First-principles data

PBEsol run on Ba2ZrPbO6 (No. 123) finished: lowest optical phonon at the zone centre (negative if imaginary) = 69.00 cm⁻¹
vdW-DF-cx run on 1T-PtSe2 (P-3m1), -1% biaxial strain in the (0001) plane finished: lowest optical phonon at the zone centre (negative if imaginary) = 169.4 cm⁻¹
PET-OMAD-S (machine-learned potential) run on Ru2Ag2AlAs (No. 99) finished: lowest optical phonon at the zone centre (negative if imaginary) = 62.03 cm⁻¹
WC run on L12 TiAl3 (No. 221) finished: lowest optical phonon at the zone centre (negative if imaginary) = 261.6 cm⁻¹
PBEsol run on BiSbTe3, sheet finished: lowest optical phonon at the zone centre (negative if imaginary) = 42.56 cm⁻¹
MACE-MPA-0 (machine-learned potential) run on rock-salt InN (Fm-3m), +0.8% biaxial strain in the (001) plane finished: lowest optical phonon at the zone centre (negative if imaginary) = 174.4 cm⁻¹
PBE run on Al2PAs (R3m) finished: lowest optical phonon at the zone centre (negative if imaginary) = 90.40 cm⁻¹
optB88-vdW run on ZrTiS4 (P-3m1), +5.4% shear strain between [0001] and [1-100] finished: lowest optical phonon at the zone centre (negative if imaginary) = -73.30 cm⁻¹
rigid-ion Morse (force field) run on Mg2GeSiO6 (No. 146) finished: lowest optical phonon at the zone centre (negative if imaginary) = 200.1 cm⁻¹
PET-OMAD-S (machine-learned potential) run on SrHfB4C4 (No. 83) finished: lowest optical phonon at the zone centre (negative if imaginary) = 109.0 cm⁻¹
r2SCAN run on Sr2N (No. 166), uniaxially strained by +2.4% along [0001] finished: lowest optical phonon at the zone centre (negative if imaginary) = 100.6 cm⁻¹
MACE-MPA-0 (machine-learned potential) run on MnFePtNi (No. 47) finished: lowest optical phonon at the zone centre (negative if imaginary) = 145.7 cm⁻¹
GFN1-xTB (tight binding) run on MoS2, 2D form, uniaxial strain of +2% parallel to the shortest primitive vector finished: lowest optical phonon at the zone centre (negative if imaginary) = 235.4 cm⁻¹
LDA run on CdO (F-43m), +0.75% biaxial strain in the (001) plane finished: lowest optical phonon at the zone centre (negative if imaginary) = 345.2 cm⁻¹
MACE-MPA-0 (machine-learned potential) run on GaAlNP (No. 25) finished: lowest optical phonon at the zone centre (negative if imaginary) = 143.0 cm⁻¹
LDA run on L10 NiCu (No. 123), (001) plane strained biaxially by -2.4% finished: lowest optical phonon at the zone centre (negative if imaginary) = 189.1 cm⁻¹
GFN1-xTB (tight binding) run on V3CN2 (No. 12) finished: lowest optical phonon at the zone centre (negative if imaginary) = 92.09 cm⁻¹
PET-OMat-S (machine-learned potential) run on GaP, uniaxially strained by +2% along [110] finished: lowest optical phonon at the zone centre (negative if imaginary) = 336.4 cm⁻¹
SevenNet-l3i5 (machine-learned potential) run on SnCd2Se2Te (No. 164) finished: lowest optical phonon at the zone centre (negative if imaginary) = -40.59 cm⁻¹
r2SCAN run on Ge5Si (Imm2), +0.75% biaxial strain in the (001) plane finished: lowest optical phonon at the zone centre (negative if imaginary) = 86.27 cm⁻¹
vdW-DF-cx run on Ag3SI (R3) finished: lowest optical phonon at the zone centre (negative if imaginary) = 49.01 cm⁻¹
PBE run on LiBeAs (No. 129), (110) plane strained biaxially by +2.25% finished: lowest optical phonon at the zone centre (negative if imaginary) = 108.0 cm⁻¹, mean electronic relative permittivity = 9.248, long-wavelength refractive index (mean over directions) = 3.041
PET-MAD-S 1.6+D3(BJ) (machine-learned potential) run on gamma-InSe (R3m) finished: lowest optical phonon at the zone centre (negative if imaginary) = 36.45 cm⁻¹
MACE-MPA-0 (machine-learned potential) run on La2PtSnO6 (No. 148) finished: lowest optical phonon at the zone centre (negative if imaginary) = -70.25 cm⁻¹